DFT results

reduced-density amorphous InGaZnO$_4$ (ρ = 5.24 g cm⁻³), Zn atom (bonded to 4 O; 2.50 Å from the defect) at an O vacancy holding two H (charge +2; as one H on metal and a hydroxyl; the missing O was bonded to 2 Ga and 1 Zn; nearest metals Ga at 1.7 Å, Ga at 1.9 Å, In at 4.0 Å, Ga at 4.0 Å and Zn at 4.2 Å); r2SCAN (remark: not checked against measurements; a learned potential made the glass; without the cell's charged background, about 0.2 eV higher per unit of positive charge; with the core hole its sign may differ); initial-state Zn 1s binding-energy shift (relative to its element's mean in the defect-free film) 0.10 eV; initial-state Zn 1s binding-energy shift (relative to the same atom without the defect) 0.10 eV